First-principles data

| Compound | Symmetry | Case | Theory | Ionization potential (IP) [eV] |
|---|---|---|---|---|
| Ga5NP3As(11-20) | R3m, no. 160 | thickness t = 3.8 Å | HSE06 | 6.22 |